First-principles data

GaN, Nb incorporated on the Ga sublattice (Nb_Ga), minimum-energy configuration at every charge state
functional: HSE06
remark: not checked against measurements
relaxation volume for q = +1, EF at the VBM: 5.9 Å^3
relaxation volume for q = +1, EF at the CBM: 12.0 Å^3
strain derivative of the defect formation energy, dE_f/dε, for biaxial tension in the (001) plane, q = +1, EF at the VBM: -178 meV/%
strain derivative of the defect formation energy for uniaxial stress along [100] (tensile strain positive), charge state +1, EF at the VBM, minimum over defect orientations: -68 meV/%
formation energy change per unit tensile strain under [100] uniaxial stress, highest value over orientations, q = +1, EF at the valence band maximum: -44 meV/%

AlN, Zn–Hf complex (Zn_Al–Hf_Al), minimum-energy configuration at every charge state
functional: HSE06
remark: not checked against measurements
relaxation volume for q = +1, EF at the VBM: 11.9 Å^3
relaxation volume for q = +1, EF at the CBM: 18.9 Å^3
strain derivative of the defect formation energy, dE_f/dε, for biaxial tension in the (001) plane, q = +1, EF at the VBM: -238 meV/%
strain derivative of the defect formation energy for uniaxial stress along [100] (tensile strain positive), charge state +1, EF at the VBM, minimum over defect orientations: -85 meV/%
formation energy change per unit tensile strain under [100] uniaxial stress, highest value over orientations, q = +1, EF at the valence band maximum: -84 meV/%

cubic Y2O3 (Ia-3), Hf on Y's site next to interstitial H, in its lowest form at each charge
functional: HSE06
remark: the pair may not be bound; not checked against measurements
relaxation volume for q = +2, EF at the VBM: -3.1 Å^3
relaxation volume for q = +2, EF at the CBM: 6.2 Å^3
minimum dE_f/dε over defect orientations for biaxial tensile strain in the (001) plane, q = +2, EF at the VBM: 19 meV/%
(dE_f/dε_∥)_max over orientations, (001) biaxial strain, tension positive, q = +2, EF = E_VBM: 46 meV/%
strain derivative of the defect formation energy for uniaxial stress along [110] (tensile strain positive), charge state +2, EF at the VBM, minimum over defect orientations: -9 meV/%
formation energy change per unit tensile strain under [110] uniaxial stress, highest value over orientations, q = +2, EF at the valence band maximum: 36 meV/%

alpha-quartz SiO2 (P3221), Ge on Si's site next to a vacancy of Si, in its lowest form at each charge
functional: r2SCAN
remark: depends on the cell's size; not checked against measurements
relaxation volume for q = -1, EF at the VBM: -32.5 Å^3
relaxation volume for q = -1, EF at the CBM: -47.4 Å^3

monoclinic HfO2 (P21/c), Nb–Lu complex (Nb_Hf–Lu_Hf), minimum-energy configuration at every charge state
functional: DD-r2SCAN
remark: not checked against measurements
relaxation volume for q = -1, EF at the VBM: 4.6 Å^3
relaxation volume for q = -1, EF at the CBM: 3.4 Å^3

Ni3Si (Pm-3m), I interstitial (I_i), another low site, I takes a site of Si and pushes that atom out, I next to 11 Ni, one Si atom moved from its own site to a site of Ni, host Ni displaced off the lattice sites, 0.20 Å from the nearest ideal Si site
functional: r2SCAN
remark: rough, from a coarse k-mesh
defect relaxation volume: 32.6 Å^3

CoSi2 (Fm-3m), Zr on Si's site near Si on Co's site
functional: r2SCAN
relaxation volume in a 192-site supercell: 20.7 Å^3
nearest defect atom–Co distance: 2.39 Å
Bader charge on the Zr point-defect atom: 1.49 e

zinc-blende Si0.5Ge0.5, Ni incorporated on the Si sublattice (Ni_Si), alloy with ordered site occupancies, energetically preferred defect structure taken separately for each charge
functional: DD-r2SCAN
remark: not checked against measurements
relaxation volume for q = +1, EF at the VBM: -4.4 Å^3
relaxation volume for q = +1, EF at the CBM: -7.1 Å^3
minimum dE_f/dε over defect orientations for biaxial tensile strain in the (001) plane, q = +1, EF at the VBM: -7 meV/%
(dE_f/dε_∥)_max over orientations, (001) biaxial strain, tension positive, q = +1, EF = E_VBM: 107 meV/%
strain derivative of the defect formation energy for uniaxial stress along [110] (tensile strain positive), charge state +1, EF at the VBM, minimum over defect orientations: -3 meV/%
formation energy change per unit tensile strain under [110] uniaxial stress, highest value over orientations, q = +1, EF at the valence band maximum: 52 meV/%

monoclinic ZrO2, vanadium interstitial, in the most stable geometry along its diffusion pathway
functional: r2SCAN
remark: a rival form or path lies close; not checked against measurements
relaxation volume for q = +2, EF at the VBM: 6.6 Å^3
relaxation volume for q = +2, EF at the CBM: 6.9 Å^3

α-Al2O3 (R-3c), Cl on O's site next to Ga on Al's site, in its lowest form at each charge
functional: HSE06
remark: not checked against measurements
relaxation volume for q = -1, EF at the VBM: 24.8 Å^3
relaxation volume for q = -1, EF at the CBM: 16.6 Å^3
strain derivative of the defect formation energy, dE_f/dε, for biaxial tension in the (001) plane, q = -1, EF at the VBM: -808 meV/%
strain derivative of the defect formation energy for uniaxial stress along [100] (tensile strain positive), charge state -1, EF at the VBM, minimum over defect orientations: -316 meV/%
formation energy change per unit tensile strain under [100] uniaxial stress, highest value over orientations, q = -1, EF at the valence band maximum: -249 meV/%

GaP, As incorporated on the Ga sublattice (As_Ga), minimum-energy configuration at every charge state
functional: HSE06
remark: not checked against measurements
Ω_rel at q = 0: 8.9 Å^3
strain derivative of the formation energy in charge state 0 under tensile biaxial strain in the (001) plane: -56 meV/%
slope of defect formation energy vs. axial tensile strain, uniaxial stress in the [110] direction, q = 0: -27 meV/%

diamond cubic Si (Fd-3m), Zn on Si's site next to interstitial Fe, in its lowest form at each charge
functional: DD-r2SCAN
Ω_rel at q = 0: 6.3 Å^3
strain derivative of the formation energy in charge state 0 under tensile biaxial strain in the (001) plane: -50 meV/%
strain sensitivity of the defect formation energy under [110] uniaxial tensile stress, signed minimum over orientations (q = 0): -43 meV/%
strain derivative of the defect formation energy for uniaxial stress along [110] (tensile strain positive), charge state 0, maximum over defect orientations: -3 meV/%